strontium chromium rhenium oxide (Sr<sub>4</sub>CrRe<sub>2</sub>O<sub>12</sub>) (#166) | r2SCAN+U | worst-axis resistivity scaling figure of merit ρ<sub>0</sub> × λ 123 ×10⁻¹⁶ Ω m² | degree of spin polarization of the current -100 %
Cu2ZrIn (P63/mmc) | r²SCAN | worst-axis resistivity scaling figure of merit ρ<sub>0</sub> × λ 23.4 ×10⁻¹⁶ Ω m²
Ir<sub>5</sub>CuGa<sub>6</sub> intermetallic (#10) | r²SCAN | worst-axis resistivity scaling figure of merit ρ<sub>0</sub> × λ 23.8 ×10⁻¹⁶ Ω m²
Ni2ZnGa2 (P4/mbm) | r²SCAN | worst-axis resistivity scaling figure of merit ρ<sub>0</sub> × λ 17.6 ×10⁻¹⁶ Ω m²
Mg7Ag2 (P-3m1) | r²SCAN | worst-axis resistivity scaling figure of merit ρ<sub>0</sub> × λ 16.3 ×10⁻¹⁶ Ω m²
V4Pt5Zn (P4/mmm) | r²SCAN | worst-axis resistivity scaling figure of merit ρ<sub>0</sub> × λ 15.3 ×10⁻¹⁶ Ω m²
Sc<sub>6</sub>Fe<sub>2</sub>Zn intermetallic (#71) | r²SCAN | worst-axis resistivity scaling figure of merit ρ<sub>0</sub> × λ 43.3 ×10⁻¹⁶ Ω m² | degree of spin polarization of the current 18 %
lutetium indium oxide (Lu<sub>5</sub>In<sub>3</sub>O) (#140) | r²SCAN | worst-axis resistivity scaling figure of merit ρ<sub>0</sub> × λ 75.2 ×10⁻¹⁶ Ω m²